First-principles data

crystal, space group, functional, remark, formation energy from the elements [eV atom⁻¹]
tetragonal SnZrHf2Si4O16, "P-4m2, tetragonal", DFT-PBEsol, -, -3.03
monoclinic Ga2In3P3As2, "Cm, monoclinic", PBE+D3(BJ), doubtful: it includes the strain energy of another functional's geometry, -0.23